DFT results

amorphous GaZnO_x (Ga/Zn = 2/1), O atom (bonded to 2 Ga and 1 Zn at 1.82 to 1.92 Å), defect-free, quenched sample 8 by r²SCAN with semicore states (remark: such values missed their lab check; a learned potential made the glass) -> quadrupole coupling C_Q of ¹⁷O 5.34 MHz
amorphous InZnO_x (In/Zn = 2/1), O atom (bonded to 3 In; to 4 In without the defect; 2.61 Å from the defect) at an O vacancy (charge +2; the missing O was bonded to 4 In; nearest metals In at 2.3 Å, In at 2.4 Å, In at 2.5 Å, In at 2.8 Å and Zn at 3.4 Å) by r2SCAN (remark: such values missed their lab check; a learned potential made the glass) -> quadrupole coupling C_Q of ¹⁷O 4.13 MHz, field-gradient asymmetry η 0.39
amorphous InGaO_x (In/Ga = 1/5), O atom (bonded to 1 In and 2 Ga; 3.30 Å from the defect) at interstitial H (charge -1; as H on metal; nearest metals In at 1.7 Å, Ga at 2.3 Å, Ga at 2.7 Å, Ga at 2.9 Å and Ga at 3.0 Å) by LAK on r²SCAN geometries (remark: such values missed their lab check; a learned potential made the glass; usually not the lowest form at this charge; includes a lasting rearrangement of the glass) -> quadrupole coupling C_Q of ¹⁷O 5.35 MHz
amorphous Ga-Zn oxide (Ga:Zn = 1:2), O atom (bonded to 2 Ga and 2 Zn; 3.79 Å from the defect) at an O vacancy holding one H (charge +1; as H on metal; the missing O was bonded to 4 Zn; nearest metals Zn at 1.7 Å, Zn at 2.0 Å, Zn at 2.2 Å, Zn at 2.7 Å and Zn at 3.2 Å) by HSE06 on r²SCAN geometries (remark: such values missed their lab check; a learned potential made the glass) -> quadrupole coupling C_Q of ¹⁷O -3.54 MHz
amorphous mixed oxide of indium, gallium and zinc in the atomic proportions 2:1:3, O atom (bonded to 1 In, 1 Ga and 2 Zn; to 1 In, 1 Ga and 1 Zn without the defect; 2.69 Å from the defect) at interstitial H (charge -1; as a hydroxyl; nearest metals Ga at 2.3 Å, Zn at 2.6 Å, Ga at 2.6 Å, In at 2.8 Å and In at 2.8 Å) by LAK on r²SCAN geometries (remark: such values missed their lab check; a learned potential made the glass; metals trap two of the electrons, and in HSE06 such forms are almost never as stable as charge +1; includes a lasting rearrangement of the glass; the sign means little, as η is near 1) -> quadrupole coupling C_Q of ¹⁷O 2.47 MHz
amorphous InGaO_x (In/Ga = 1/1), O atom (bonded to 1 In and 2 Ga; 3.25 Å from the defect) at an O vacancy holding one H (charge +1; as H on metal; the missing O was bonded to 2 In and 1 Ga; nearest metals Ga at 1.7 Å, In at 2.2 Å, In at 2.3 Å, In at 3.6 Å and In at 3.7 Å) by HSE06 on r²SCAN geometries (remark: such values missed their lab check; a learned potential made the glass) -> quadrupole coupling C_Q of ¹⁷O 5.17 MHz
amorphous InZnO_x (In/Zn = 1/2), O atom (bonded to 1 In and 3 Zn at 1.95 to 2.09 Å), defect-free, quenched sample 4 by r²SCAN with semicore states (remark: such values missed their lab check; a learned potential made the glass) -> quadrupole coupling C_Q of ¹⁷O 1.00 MHz
amorphous InZnO_x (In/Zn = 1/5), O atom (bonded to 1 In and 3 Zn; 2.75 Å from the defect) (the lower in coupling of 2 such) at an O vacancy holding two H (charge 0; as two H on metals; the missing O was bonded to 4 Zn; nearest metals Zn at 1.9 Å, Zn at 1.9 Å, Zn at 2.3 Å, Zn at 2.4 Å and Zn at 3.1 Å) by HSE06 on r²SCAN geometries (remark: such values missed their lab check; a learned potential made the glass) -> quadrupole coupling C_Q of ¹⁷O -2.61 MHz